First-principles data

- clean Ta(110), surface Ta atom (bonded to 10 Ta, and to F of the adsorbate; level with the adsorbate-free surface's top heavy atom; one of 4 alike) beside reacted MoF6 (split into F4Mo (on Ta) and 2 × F (on Ta)), adsorption density 0.81 nm⁻²: r2SCAN+rVV10 (remark: other products may be lower) shortest Ta–Ta bond length 2.72 angstrom, length of the longest tantalum–tantalum bond 3.35 angstrom, Ta(surface)-F(adsorbate) bond distance 2.19 angstrom